Simulation summary

amorphous mixed oxide of indium, gallium and zinc in the atomic proportions 2:2:1, O atom (bonded to 1 In and 2 Ga; 2.77 Å from the defect) at interstitial H (charge -1; as H on metal; nearest metals In at 1.9 Å, In at 1.9 Å, Zn at 3.0 Å, Ga at 3.3 Å and In at 3.4 Å) | LAK on r²SCAN geometries (remark: such values missed their lab check; a learned potential made the glass; usually not the lowest form at this charge) | quadrupole coupling C_Q of ¹⁷O: 4.77 MHz
InGaZnO4 quenched into the amorphous state at 3 K ps⁻¹, O atom (bonded to 1 In, 2 Ga and 1 Zn; 3.23 Å from the defect) at interstitial H (charge +1; as a hydroxyl; nearest metals In at 2.3 Å, Zn at 2.4 Å, Zn at 2.4 Å, Ga at 2.7 Å and In at 2.8 Å) | r2SCAN meta-GGA (remark: such values missed their lab check; a learned potential made the glass; includes a lasting rearrangement of the glass) | quadrupole coupling C_Q of ¹⁷O: -2.60 MHz | field-gradient asymmetry η: 0.57
a-GaZnO (Ga:Zn = 1:2), O atom (bonded to 3 Zn; to 4 Zn without the defect; 2.88 Å from the defect) at interstitial H (charge +1; as a hydroxyl; nearest metals Zn at 2.3 Å, Zn at 2.4 Å, Ga at 2.5 Å, Zn at 2.5 Å and Zn at 2.6 Å) | HSE06 on r²SCAN geometries (remark: such values missed their lab check; a learned potential made the glass) | quadrupole coupling C_Q of ¹⁷O: 4.14 MHz
amorphous In-Ga-Zn oxide (In:Ga:Zn = 3:1:2), O atom (bonded to 3 In at 1.99 to 2.19 Å), defect-free, quenched sample 4 | HSE06 on r²SCAN geometries (remark: such values missed their lab check; a learned potential made the glass) | quadrupole coupling C_Q of ¹⁷O: -5.42 MHz